Simulation summary

We ran r2SCAN+U on ordered inverse spinel Mg₂MnO₄ and found that its V/N is 10 Å^3/atom.

When Ba₃Zn₄Sn₄ (space group Immm) is calculated with r²SCAN, the average Bader volume of Ba is 29.1 Å^3, the average Bader volume of Zn is 22.2 Å^3 and the average Bader volume of Sn is 35.3 Å^3.

We ran r²SCAN on Na15Pb4 (space group I-43d) and found that its second-order elastic constant C11 is 21.7 GPa, its second-order elastic constant C12 is 11.1 GPa and its second-order elastic constant C44 is 10.9 GPa.

We ran r²SCAN on Ra2YbSbO6 (space group Fm-3m) and found that its Yb 5d PDOS per atom integrated over occupied states is 1.4, its occupied Yb 5d band centre relative to the VBM is -3.06 eV, its Yb 4f PDOS per atom integrated over occupied states is 13, its occupied Yb 4f band centre relative to the VBM is -1.37 eV, its Sb 5s PDOS per atom integrated over occupied states is 0.7 and its occupied Sb 5s band centre relative to the VBM is -7.61 eV.